Crystal & Symmetry & System & Method & Remark & ΔE$_f$ [eV] \\
\hline
K$_2$PbZrTe$_4$ & P2/m & neutral lead-site vacancy (VPb), 32-atom cell, from the pure elements & r2SCAN+rVV10 & doubtful & 2.66 \\
Co$_3$PdNi$_3$ & I4mm & neutral nickel-on-cobalt antisite (NiCo) (site 1 of 3), 35-atom cell, from the pure elements & DFT (PBEsol) & - & -0.01 \\
NbPt$_6$In & P4/mmm & neutral indium-site vacancy (VIn), 32-atom cell, from the pure elements & HSE06 hybrid DFT & doubtful: it includes the strain energy of another functional's geometry & 2.93 \\
Co$_2$Pt & Pnma & neutral cobalt-site vacancy (VCo) (site 2 of 2), 24-atom cell, Co-rich & r2SCAN+rVV10 & doubtful: it includes the strain energy of another functional's geometry & 1.51 \\
RhNi$_5$In$_3$Sn$_3$ & Pmm2 & neutral indium-site vacancy (VIn) (next to 3 In and 6 Ni), 24-atom cell, from the pure elements & SOGGA & doubtful: it includes the strain energy of another functional's geometry & 2.30 \\
ordered Ba$_{0.75}$Sr$_{0.25}$Mg$_2$ & P3m1 & neutral strontium-on-barium antisite (SrBa) (next to 3 Ba, 12 Mg and 1 Sr), 36-atom cell, from the pure elements & DFT (PBEsol) & - & 0.00 \\
ordered WS$_{1.5}$Se$_{0.5}$ & Imm2 & neutral selenium-site vacancy (VSe), 24-atom cell, from the pure elements & r2SCAN+rVV10+SOC & doubtful: it includes the strain energy of another functional's geometry & 2.97 \\
Y$_7$CoI$_{12}$ & R-3 & neutral iodine-site vacancy (VI) (site 1 of 2), 40-atom cell, from the pure elements & BLYP & doubtful: it includes the strain energy of another functional's geometry & 3.04 \\